| compound | system | method | remark | result |
|---|---|---|---|---|
| Fm-3m BaF2(111) on Fm-3m CoSi2(111) | - | r2SCAN+rVV10 | an idealized interface; this method failed its lab check | clamped-ion interfacial 1/C 2.7 m²/F; EOT increase with ions held fixed 0.9 Å |
| cubic ZrO₂ (110)/W (110) (Im3̄m) junction | - | r2SCAN+rVV10 | this method missed its lab check | total (electronic + ionic) dielectric constant of the film's bulk phase along the interface normal 37.8; ion-clamped dielectric constant of the film's bulk crystal perpendicular to the film plane 5.33 |
| amorphous Y₀.₈Sr₀.₂O₁.₄ in contact with Si | - | dielectric-dependent PBE0 | a learned potential made the glass; this method failed its lab check | calculated insulator band gap 5.302 eV |
| Ge impurity at the Ga site of the NiAl(001)/GaAs(001) heterointerface | 0.78×10¹⁴ per cm² | r²SCAN | the reference site may not be converged; an idealized interface; this method failed its lab check on Si and Ge | interfacial segregation energy relative to bulk GaAs -0.61 eV |
| tetragonal TiAlN₂ (001) [rock salt (100)]/orthorhombic CdP₂ (100) junction | - | r2SCAN+rVV10 | this method failed a lab check: work of separation | work of separation per unit area 1.00 J/m2 |
| LaSc₀.₅Al₀.₅O₃–KTaO₃ heterointerface, (001) orientation, at the in-plane lattice constant of SrTiO₃ | - | a dielectric-dependent hybrid + SOC | - | valence band offset ΔEv (positive if lower in KTaO₃) 0.127 eV; calculated band gap Eg of LaSc0.5Al0.5O3 6.456 eV; calculated band gap Eg of KTaO₃ 3.854 eV |
| TiSi on β-Ga2O3(010) | - | r2SCAN with HSE06 band edges | this method failed its lab check | electron barrier height 0.10 eV; hole barrier height 4.09 eV |
| cubic HoMg (110) on cubic AlSb (110) | - | r2SCAN+rVV10 with HSE06 band edges | this method failed a lab check: a barrier's change between two metals on one substrate; 4f levels left out | electron barrier height 0.82 eV; hole barrier height 0.74 eV |